Calculated properties

According to r²SCAN, BaKO6Sb2 (Fm-3m) has a minimum principal-axis plasma energy ħω_p,min of 4.10 eV, a flat-surface absorptance averaged over the solar spectrum of 43 %, a plasmonic figure of merit −ε′/ε″ at 633 nm of 1.34, a reflectance R at λ = 633 nm of 56 %, a visible light transmittance of a film 10 nm thick of 98 % and a reflectance difference between polarizations at 633 nm of 0 points.
At the PBEsol level, YAl2 (P63/mmc) (wavelength: 633, thickness: 10) shows a minimum principal-axis plasma energy ħω_p,min of 3.51 eV, a reflectance R at λ = 633 nm of 57 %, a plasmonic figure of merit −ε′/ε″ at 633 nm of 0.00, a lightness L* of 80, a redness (a*) of 1 and a b* of -2.
At the PBEsol level, BaGe5 (P6/mmm) (wavelength: 800, thickness: 10) shows a minimum principal-axis plasma energy ħω_p,min of 2.95 eV, a reflectance R at λ = 800 nm of 73 %, a plasmonic figure of merit −ε′/ε″ at 800 nm of 1.27, a lightness L* of 88, a redness (a*) of 1 and a b* of 1.
At the PBEsol level, Ca3Cd5Cu (P-3m1) (wavelength: 300, thickness: 10) shows a minimum principal-axis plasma energy ħω_p,min of 5.19 eV and a ratio of the second-largest to the largest principal plasma energy of 1.
According to r2SCAN+rVV10, rock-salt ZrN (Fm-3m) has a minimum principal-axis plasma energy ħω_p,min of 8.93 eV, a flat-surface absorptance averaged over the solar spectrum of 10 %, a plasmonic figure of merit −ε′/ε″ at 633 nm of 10.57 and a reflectance R at λ = 633 nm of 95 %.
At the r²SCAN level, BaNaTl7 (P-6m2) (wavelength: 633, thickness: 10) shows a minimum principal-axis plasma energy ħω_p,min of 3.07 eV, a ratio of the second-largest to the largest principal plasma energy of 0.98, a reflectance R at λ = 633 nm of 73 %, a plasmonic figure of merit −ε′/ε″ at 633 nm of 0.77, a lightness L* of 89 and a redness (a*) of -1.
According to r²SCAN, half-Heusler MgPtSb (F-43m) has a minimum principal-axis plasma energy ħω_p,min of 6.26 eV, a flat-surface absorptance averaged over the solar spectrum of 40 % and a visible light transmittance of a film 200 nm thick of 1 %.
According to r²SCAN, BaGa3Ge (I4mm) (wavelength: 200, thickness: 10) has a minimum principal-axis plasma energy ħω_p,min of 1.89 eV, a reflectance R at λ = 200 nm of 62 %, a plasmonic figure of merit −ε′/ε″ at 200 nm of 1.27, a lightness L* of 81, a redness (a*) of 1 and a b* of -3.
According to r²SCAN, Cl7Cu4Li9 (Cmmm) has a minimum principal-axis plasma energy ħω_p,min of 0.00 eV, a flat-surface absorptance averaged over the solar spectrum of 56 % and a ratio of the second-largest to the largest principal plasma energy of 0.79.
According to r²SCAN, Li19Nb3Rh2Te5 (P4mm) (wavelength: 633, thickness: 10) has a minimum principal-axis plasma energy ħω_p,min of 0.00 eV, a ratio of the second-largest to the largest principal plasma energy of 1, a reflectance R at λ = 633 nm of 25 %, a plasmonic figure of merit −ε′/ε″ at 633 nm of 0.00, a lightness L* of 55 and a redness (a*) of 3.
According to PBEsol, PtY2Zn (Fm-3m) (wavelength: 633, thickness: 10) has a minimum principal-axis plasma energy ħω_p,min of 3.85 eV, a reflectance R at λ = 633 nm of 52 %, a plasmonic figure of merit −ε′/ε″ at 633 nm of 0.52, a lightness L* of 67, a redness (a*) of 16 and a b* of 7.
According to r2SCAN+rVV10, LuH3 (P63/mmc) has a minimum principal-axis plasma energy ħω_p,min of 1.57 eV, a flat-surface absorptance averaged over the solar spectrum of 74 %, a plasmonic figure of merit −ε′/ε″ at 633 nm of 0.00 and a reflectance R at λ = 633 nm of 26 %.
At the r²SCAN level, Ca2PdSiI (R3m) (wavelength: 633, thickness: 10) shows a minimum principal-axis plasma energy ħω_p,min of 0.29 eV, a reflectance R at λ = 633 nm of 34 %, a plasmonic figure of merit −ε′/ε″ at 633 nm of 0.00, a lightness L* of 62, a redness (a*) of 3 and a b* of 6.
According to PBEsol, In8MgSr (P4/m) (wavelength: 633, thickness: 10) has a minimum principal-axis plasma energy ħω_p,min of 5.75 eV, a reflectance R at λ = 633 nm of 83 %, a plasmonic figure of merit −ε′/ε″ at 633 nm of 1.44, a lightness L* of 93, a redness (a*) of 0.00 and a b* of -1.
At the r2SCAN+rVV10 level, H5La2 (R-3m) (wavelength: 633, thickness: 10) shows a minimum principal-axis plasma energy ħω_p,min of 0.71 eV, a reflectance R at λ = 633 nm of 26 %, a plasmonic figure of merit −ε′/ε″ at 633 nm of 0.00, a lightness L* of 55, a redness (a*) of 3 and a b* of 3.
At the r²SCAN level, SrNb3O6 (P-62m) shows a minimum principal-axis plasma energy ħω_p,min of 0.10 eV, a flat-surface absorptance averaged over the solar spectrum of 79 %, a plasmonic figure of merit −ε′/ε″ at 633 nm of 0.00 and a reflectance R at λ = 633 nm of 20 %.
At the r2SCAN+rVV10 level, Na6SeI (Amm2) shows a minimum principal-axis plasma energy ħω_p,min of 1.52 eV, a flat-surface absorptance averaged over the solar spectrum of 57 %, a plasmonic figure of merit −ε′/ε″ at 633 nm of 0.00, a reflectance R at λ = 633 nm of 40 %, a visible light transmittance of a film 10 nm thick of 61 % and a reflectance difference between polarizations at 633 nm of 12 points.
According to r²SCAN, BaAu (Pm-3m) has a minimum principal-axis plasma energy ħω_p,min of 5.41 eV, a flat-surface absorptance averaged over the solar spectrum of 47 %, a plasmonic figure of merit −ε′/ε″ at 633 nm of 0.29, a reflectance R at λ = 633 nm of 42 %, a visible light transmittance of a film 10 nm thick of 54 % and a reflectance difference between polarizations at 633 nm of 0 points.
At the PBE level, C4Sc3Zn (Immm) (wavelength: 633, thickness: 10) shows a minimum principal-axis plasma energy ħω_p,min of 2.63 eV, a reflectance R at λ = 633 nm of 42 %, a plasmonic figure of merit −ε′/ε″ at 633 nm of 0.00, a lightness L* of 71, a redness (a*) of 0.00 and a b* of 6.
According to PBEsol, CGa6SiTi2 (R-3m) (wavelength: 532, thickness: 10) has a minimum principal-axis plasma energy ħω_p,min of 2.89 eV, a reflectance R at λ = 532 nm of 82 %, a plasmonic figure of merit −ε′/ε″ at 532 nm of 1.35, a lightness L* of 94, a redness (a*) of 3 and a b* of 0.00.
At the PBEsol level, Al5Pd4Si3 (P-43m) (wavelength: 585, thickness: 10) shows a minimum principal-axis plasma energy ħω_p,min of 6.16 eV, a ratio of the second-largest to the largest principal plasma energy of 1, an energy width ΔE of the transparent range above the lowest plasmon resonance of 0.00 eV, a reflectance R at λ = 585 nm of 33 %, a plasmonic figure of merit −ε′/ε″ at 585 nm of 0.16 and a lightness L* of 65.
According to r²SCAN, BaCu2Ga (R-3m) has a minimum principal-axis plasma energy ħω_p,min of 2.27 eV, a flat-surface absorptance averaged over the solar spectrum of 40 %, a plasmonic figure of merit −ε′/ε″ at 633 nm of 0.58, a reflectance R at λ = 633 nm of 62 % and a visible light transmittance of a film 10 nm thick of 45 %.
According to r2SCAN+rVV10, Ag2Cl6Zn (C222) has a minimum principal-axis plasma energy ħω_p,min of 0.53 eV, a flat-surface absorptance averaged over the solar spectrum of 65 %, a plasmonic figure of merit −ε′/ε″ at 633 nm of 0.00, a reflectance R at λ = 633 nm of 40 % and a reflectance difference between polarizations at 633 nm of 71 points.
According to r²SCAN, BaPPd (P63/mmc) has a minimum principal-axis plasma energy ħω_p,min of 1.13 eV, a flat-surface absorptance averaged over the solar spectrum of 49 %, a plasmonic figure of merit −ε′/ε″ at 633 nm of 0.00, a reflectance R at λ = 633 nm of 45 %, a visible light transmittance of a film 10 nm thick of 53 % and a reflectance difference between polarizations at 633 nm of 14 points.